MgZrRhIn (space group F4̄3m) | r2SCAN+rVV10 | effective mass of electrons 0.76 m_0
RbLiHgTe₂ (space group I4̄m2) | DFT (LDA) | effective mass of electrons 0.08 m_0